Simulation summary

L12 NbZn$_3$; PET-OMat-S (machine-learned potential); polycrystalline longitudinal sound velocity: 5.269 km s⁻¹; polycrystalline shear wave velocity: 2.990 km s⁻¹; Debye temperature derived from elastic moduli: 398.6 K
Y8CrIn3 [P63mc]; PBE; total magnetic moment per atom: 0.24 μB/atom
rhombohedral Hf$_2$Nb$_2$MoC$_5$ [R$\bar{3}$m]; LDA; DOS within ~0.2 eV of E$_F$: 0.308 states/eV per atom
monoclinic GaBO$_2$Te [Cc]; PBE+D3(BJ) (remark: doubtful: it includes the strain energy of another functional's geometry); ΔH$_f$: -1.12 eV per atom
B1 GaN; LDA (remark: doubtful: it includes the strain energy of another functional's geometry); energy per atom referenced to the P63mc structure: 156.8 meV atom⁻¹
orthorhombic HfZr$_2$TiO$_8$ [Pmm2]; SevenNet-0+D3(BJ) (machine-learned potential); ΔH$_f$: -3.32 eV per atom
trigonal Ge$_2$Si$_9$C [P3m1], biaxial ε$_∥$ = +0.8%, (0001) plane; LAK; DOS within ~0.4 eV of E$_F$: 0.041 states/eV per atom
tetragonal FeCo$_2$Pd [P4mm]; r²SCAN; theoretical band gap E$_g$: 0.00 eV
cubic TiTaC$_2$ [Fd$\bar{3}$m]; PBEsol; DOS within ~0.4 eV of E$_F$: 0.292 states/eV per atom; total energy with respect to the R$\bar{3}$m-ordered phase: 0.132 meV atom⁻¹
tetragonal Al$_2$PAs [P$\bar{4}$m2]; HSE06; theoretical minimum vertical band gap: 2.248 eV
rhombohedral SnSi$_7$C$_8$ [R3m]; LDA (remark: doubtful: it includes the strain energy of another functional's geometry); ΔH$_f$: -0.06 eV per atom
AuSbS2 [P3m1], at 0.5 GPa; PBEsol; volume change: -0.989 %
rhombohedral Ge$_2$BiSbTe$_5$ [R3m], under biaxial strain of +1.6% in the (0001) plane, other dimensions fixed; LDA; ΔE vs. the undeformed cell: 4.783 meV atom⁻¹; average of the two in-plane principal stresses (tension taken as positive): 1.551 GPa
rhombohedral NbMoCSi [R3m], under biaxial strain of -3.6% in the (11$\bar{2}$0) plane, other dimensions fixed; PET-MAD-S 1.6 (machine-learned potential); ΔE vs. the undeformed cell: 59.80 meV atom⁻¹; average of the two in-plane principal stresses (tension taken as positive): -21.03 GPa
orthorhombic ScTaO$_4$ [Cmmm], lattice parameters set to AlTaO$_4$ values; PBEsol; hole effective mass m$_h$* harmonically averaged over directions: 1.871 m_e
Pt6ZnSn [P4/mmm], -1.2% uniaxial strain along [001]; PBEsol; theoretical band gap E$_g$: 0.00 eV